Calculated properties

Crystal  Space group  System  Functional  Result
hexagonal CdIn2GeO6  P-6m2  -  AM05  mean density of states in a window of roughly ±0.2 eV centred on EF 0.079 states/eV per atom
tetragonal HfVN2  P4/mmm  lattice parameters set to HfNbN2 values  PW91  mean density of states in a window of roughly ±0.2 eV centred on EF 0.697 states/eV per atom; ⟨vF⟩ 3.303 10⁵ m/s; spin polarization near EF 59.44 %; maximum local spin moment 1.719 μ_B
tetragonal VO2  P42/mnm  lattice parameters set to NbO2 values  DFT (PBE)  mean density of states in a window of roughly ±0.2 eV centred on EF 0.647 states/eV per atom; spin polarization near EF 99.78 %; maximum local spin moment 1.098 μ_B
hexagonal PbZnS2  P-6m2  -  DFT (LDA)  mean density of states in a window of roughly ±0.2 eV centred on EF 0.113 states/eV per atom